compound & system & functional & remark & Cartesian IFC between the bonded atoms in the bond direction [eV/Å²] \\
\hline
saturated AlN(10$\bar{1}$0) with one Al–NH$_{2}$ bond per topmost Al and one N–H bond per topmost N & band of the symmetric N-H stretch of NH2 bonded to Al and Hf (one mode per cell) at the reacting site after the step N-H* + HfCl4 → N-HfCl3* + HCl, cell area 0.9 nm² & r2SCAN+rVV10 & noisy force constants; the product may have lower forms & 38.9 \\